Simulation summary

Ti3Te2 in I4/mmm, #139 | r2SCAN+D4 | bulk modulus: 45 GPa